r2SCAN+rVV10 run on amorphous SiO₂ at 4.1 OH·nm⁻² bearing the O-Ru(EtCp)* species left when Ru(EtCp)(NC4H4) reacts with O-H* and loses its pyrrolyl ligand as pyrrole, reaction Ru(EtCp)* + H2 → RuH(EtCp)* + H* (with that H on an atom that held the fragment), supercell area of 1.45 nm² (remark: one patch of a glass that a learned potential made; the precursor's own reaction is doubtful; the slab has a lower form) finished: final-state (FS) bond length of the new H–O bond = 1.04 Å, final-state (FS) bond length of the new Ru–H bond = 1.69 Å